DFT results

* W (space group No. 229), substitutional lanthanum impurity: DFT (r2SCAN) net Bader charge of lanthanum 0.39 e, La magnetic moment 0 Bohr magnetons, relaxation volume ΔV_rel 7.8 Å³, minimum La-W distance 2.79 Å
* hexagonal La2O3 (space group P-3m1), Ge on La's site, charge -3: DFT (r2SCAN) q_Bader(La) for one atom 3.5 Å from the defect center (lower of 2 distinct values at this distance) 2.02 e, q_Bader(La) for one atom 3.5 Å from the defect center (higher of 2 distinct values at this distance) 2.08 e, La Bader charge averaged over 3 atoms of the type with the lower signed value among 2 types 3.6 Å from the defect center 2.02 e, q_Bader(La) for one atom 3.6 Å from the defect center (higher of 2 distinct values at this distance) 2.08 e, Bader charge on a single O atom at 3.7 Å from the defect centre -1.38 e, Bader charge on a single La atom at 4.0 Å from the defect centre 2.10 e